Calculated properties

Compound  Symmetry  System  Functional  Remark  ΔE_sub [eV]
CrIr8  I4/mmm  Au substituting for Ir (next to 1 Cr and 11 Ir), 1 in 24  HSE06  doubtful: it includes the strain energy of another functional's geometry  1.2